Simulation summary

When V<sub>In</sub> (q = 0) in ordered In<sub>0.25</sub>Ga<sub>0.75</sub>S (R3m) (supercell size: 32 atoms) is calculated with DFT (r2SCAN) (remark: doubtful), the total spin magnetic moment of the cell is 0.998 μ_B. When Mn substituting for Ge in beta-MoGe2 (I4/mmm) (10% Mn) is calculated with PBEsol+DMFT, the largest persistent d-electron local moment in the paramagnet is 3.415 μ_B and the largest instantaneous d-shell moment m<sub>inst</sub> is 3.611 μ_B. When Sn<sub>Cu</sub> (q = 0) (site 2 of 4) in ScCu<sub>8</sub>Sn<sub>3</sub> (P3m1) (supercell size: 36 atoms) is calculated with HISS, the electronic density of states near the Fermi level (within about 0.4 eV) is 0.268 states/eV per atom. When PtCu<sub>3</sub>Al (R3m) is calculated with HISS, the electronic density of states near the Fermi level (within about 0.4 eV) is 0.303 states/eV per atom. We ran optB86b-vdW on ZrSeTe (P6<sub>3</sub>mc) and found that its electronic density of states near the Fermi level (within about 0.2 eV) is 0.240 states/eV per atom. When a neutral C vacancy in Ge3Si2C (P3m1) (24-atom cell) is calculated with hybrid DFT (HSE06), the electronic density of states near the Fermi level (within about 0.4 eV) is 0.133 states/eV per atom. We ran HSEsol+SOC on a (100) film of Sr4Sb2N (about 10 Å thick (on the ordered crystal's own axes), with Bi for the outermost Sb) and found that its electronic density of states near the Fermi level (within about 0.2 eV) is 0.555 states/eV per atom. We ran hybrid DFT (HSE06) on the (110) surface plane of Sc<sub>5</sub>Ag<sub>4</sub>In (P4/mmm) (slab thickness = 9.6 Å) and found that its work function Φ is 3.76 eV. When a two-dimensional crystal of TiSn<sub>2</sub>Pt<sub>2</sub>Se<sub>10</sub> (C2/m) (layer count 1) is calculated with r2SCAN+D3(BJ), the ionization energy is 5.88 eV. We ran DFT (r2SCAN) on a (110) slab of RhPt<sub>4</sub> (~9 Å thick ({210} of the parent cubic lattice), outermost Pt replaced by Pd) and found that its electronic density of states near the Fermi level (within about 0.2 eV) is 1.657 states/eV per atom. When Cr<sub>3</sub>Si (trichromium silicide) (Pm-3n) is calculated with hybrid DFT (HSE06), the electronic density of states near the Fermi level (within about 0.4 eV) is 0.488 states/eV per atom. When the (010) surface plane of Mg<sub>3</sub>Pd<sub>3</sub>Ga<sub>2</sub> (Cmcm) (slab thickness = 9.9 Å) is calculated with DFT (r2SCAN), the E<sub>surf</sub> is 1.03 J/m^2. We ran WC on Ba<sub>3</sub>Ga<sub>2</sub>Ge<sub>2</sub> (Immm) (remark: doubtful: it includes the strain energy of another functional's geometry) and found that its ΔE<sub>f</sub> is -0.68 eV per atom. When the (11-20) surface plane of Cd<sub>3</sub>Hg<sub>2</sub>S<sub>2</sub>Te<sub>3</sub> (R3m) (slab thickness = 8.8 Å) is calculated with DFT (r2SCAN), the nearest-neighbor distance averaged over all atoms is 2.634 Å, the distance between the top and bottom atomic planes of the slab is 7.593 Å and the minimum interatomic distance is 2.479 Å. We ran GFN1-xTB (tight binding) on Ge<sub>C</sub> (site 1 of 8) in NbSi<sub>3</sub>C<sub>4</sub> (Pm) (1/16 substitution) and found that its electronic density of states near the Fermi level (within about 0.4 eV) is 0.435 states/eV per atom. When Ga<sub>2</sub>Al<sub>3</sub>PAs<sub>4</sub> (R3m) is calculated with SCAN+rVV10, the calculated E<sub>gap</sub> is 1.42 eV. When the (11-20) surface of AuAg3In (R3m) (10.4 Å film) is calculated with hybrid DFT (HSE06) (remark: doubtful: it includes the strain energy of another functional's geometry), the E<sub>surf</sub> is 0.62 J/m^2. We ran vdW-DF2 on As<sub>Ir</sub> in L12 TiIr<sub>3</sub> (Pm-3m) (1/24 substitution) (remark: doubtful: it includes the strain energy of another functional's geometry) and found that its energy of substitution is 0.91 eV. We ran hybrid DFT (HSE06) on Mg4SiGeO8 (Pmc21) and found that its calculated E<sub>gap</sub> is 5.98 eV. When the (100) surface plane of Ag<sub>2</sub>GaBS<sub>4</sub> (I-4) (slab thickness = 5.5 Å) is calculated with DFT (r2SCAN), the ionization energy is 5.60 eV. We ran DFT (PBEsol) on Ag5Cu2 (C2/m) and found that its average volume per atom is 15.2 Å³ per atom. When the (010) surface of Ca2RhGeSn (C2/m) (4.4 Å film) is calculated with hybrid DFT (HSE06) (remark: doubtful: it includes the strain energy of another functional's geometry), the E<sub>surf</sub> is 1.03 J/m^2. When SiGe3S8 (P1) is calculated with PET-MAD-S 1.6+D3(BJ) (machine-learned potential), the bulk elastic modulus is 17 GPa. When V<sub>Zr</sub> (q = 0) (next to 6 Te) in Zr<sub>3</sub>Se<sub>2</sub>Te<sub>4</sub> (P-3m1) (vs. pure elements, 36 atoms/cell) is calculated with r2SCAN+rVV10 (remark: doubtful: it includes the strain energy of another functional's geometry), the E<sub>form</sub> is 5.42 eV.